At the r2SCAN meta-GGA level, hexagonal Ti2Al (P6_3/mmc) shows a small-sphere absorption in water over the 400–700 nm range of 12 μm²/μm³ and a small-sphere absorption in water over the 700–1350 nm range of 4.6 μm²/μm³.

At the r2SCAN meta-GGA level, tetragonal Zr2VNi9 (P4/mmm) shows a small-sphere absorption in water over the 400–700 nm range of 7.8 μm²/μm³ and a small-sphere absorption in water over the 700–1350 nm range of 2.0 μm²/μm³.

At the r2SCAN meta-GGA level, Sr2AgAu3In4 (P-4m2) shows a small-sphere absorption in water over the 400–700 nm range of 29 μm²/μm³ and a small-sphere absorption in water over the 700–1350 nm range of 5.3 μm²/μm³.

At the r2SCAN meta-GGA level, trigonal Hf3TiP4 (P3m1) shows a small-sphere absorption in water over the 400–700 nm range of 17 μm²/μm³ and a small-sphere absorption in water over the 700–1350 nm range of 5.3 μm²/μm³.

According to r2SCAN+rVV10, Ac2Rh (R-3m) has a small-sphere absorption in water over the 400–700 nm range of 16 μm²/μm³ and a small-sphere absorption in water over the 700–1350 nm range of 6.4 μm²/μm³.

According to r2SCAN meta-GGA, Zr4PtC2 (Cmcm) has a small-sphere absorption in water over the 400–700 nm range of 17 μm²/μm³ and a small-sphere absorption in water over the 700–1350 nm range of 5.7 μm²/μm³.

According to r2SCAN meta-GGA, tetragonal Y2MgPt4Zn3 (P-4m2) has a small-sphere absorption in water over the 400–700 nm range of 24 μm²/μm³ and a small-sphere absorption in water over the 700–1350 nm range of 5.4 μm²/μm³.

At the r2SCAN meta-GGA level, cubic TaRuRhAl (F-43m) shows a small-sphere absorption in water over the 400–700 nm range of 6.5 μm²/μm³ and a small-sphere absorption in water over the 700–1350 nm range of 5.2 μm²/μm³.

According to r2SCAN meta-GGA, rhombohedral Mg2AgAu4In (R-3m) has a small-sphere absorption in water over the 400–700 nm range of 10 μm²/μm³ and a small-sphere absorption in water over the 700–1350 nm range of 2.7 μm²/μm³.

According to r2SCAN meta-GGA, tetragonal MgRhZn2 (I4/mmm) has a small-sphere absorption in water over the 400–700 nm range of 17 μm²/μm³ and a small-sphere absorption in water over the 700–1350 nm range of 7.3 μm²/μm³.

At the r2SCAN meta-GGA level, tetragonal ZrRhIrGa (I-4m2) shows a small-sphere absorption in water over the 400–700 nm range of 11 μm²/μm³ and a small-sphere absorption in water over the 700–1350 nm range of 3.8 μm²/μm³.

According to r2SCAN meta-GGA, tetragonal Pt8Ge (I4/mmm) has a small-sphere absorption in water over the 400–700 nm range of 12 μm²/μm³ and a small-sphere absorption in water over the 700–1350 nm range of 3.3 μm²/μm³.

At the r2SCAN meta-GGA level, Mg2Ir2In (P4/mbm) shows a small-sphere absorption in water over the 400–700 nm range of 17 μm²/μm³ and a small-sphere absorption in water over the 700–1350 nm range of 3.8 μm²/μm³.

At the r2SCAN meta-GGA level, tetragonal Ag2RhGa (P4/mmm) shows a small-sphere absorption in water over the 400–700 nm range of 17 μm²/μm³ and a small-sphere absorption in water over the 700–1350 nm range of 5.4 μm²/μm³.

According to r2SCAN meta-GGA, tetragonal MgMoNi6 (P4/mmm) has a small-sphere absorption in water over the 400–700 nm range of 9.3 μm²/μm³ and a small-sphere absorption in water over the 700–1350 nm range of 2.3 μm²/μm³.

At the r2SCAN meta-GGA level, tetragonal LaNiAs (I4_1md) shows a small-sphere absorption in water over the 400–700 nm range of 17 μm²/μm³ and a small-sphere absorption in water over the 700–1350 nm range of 5.1 μm²/μm³.

At the r2SCAN meta-GGA level, Ho3Ag3Ga8 (Immm) shows a small-sphere absorption in water over the 400–700 nm range of 10 μm²/μm³ and a small-sphere absorption in water over the 700–1350 nm range of 3.6 μm²/μm³.

At the r2SCAN meta-GGA level, MgPd2Zn3 (C2/m) shows a small-sphere absorption in water over the 400–700 nm range of 23 μm²/μm³ and a small-sphere absorption in water over the 700–1350 nm range of 2.9 μm²/μm³.

At the r2SCAN meta-GGA level, tetragonal BaLa5In4 (P4/mmm) shows a small-sphere absorption in water over the 400–700 nm range of 21 μm²/μm³ and a small-sphere absorption in water over the 700–1350 nm range of 4.6 μm²/μm³.

At the r2SCAN meta-GGA level, hexagonal Hf3Zr3NiSn2 (P-62m) shows a small-sphere absorption in water over the 400–700 nm range of 16 μm²/μm³ and a small-sphere absorption in water over the 700–1350 nm range of 5.2 μm²/μm³.

At the r2SCAN meta-GGA level, orthorhombic Tb3Cu4Ge4 (Immm) shows a small-sphere absorption in water over the 400–700 nm range of 12 μm²/μm³ and a small-sphere absorption in water over the 700–1350 nm range of 5.0 μm²/μm³.

According to r2SCAN meta-GGA, C14 PrMn2 has a small-sphere absorption in water over the 400–700 nm range of 19 μm²/μm³ and a small-sphere absorption in water over the 700–1350 nm range of 4.4 μm²/μm³.

At the r2SCAN meta-GGA level, tetragonal Ca2Ir3PdAs4 (P-4m2) shows a small-sphere absorption in water over the 400–700 nm range of 24 μm²/μm³ and a small-sphere absorption in water over the 700–1350 nm range of 6.5 μm²/μm³.

According to r2SCAN meta-GGA, monoclinic Y3Pd4Ga2 (C2/m) has a small-sphere absorption in water over the 400–700 nm range of 25 μm²/μm³ and a small-sphere absorption in water over the 700–1350 nm range of 4.8 μm²/μm³.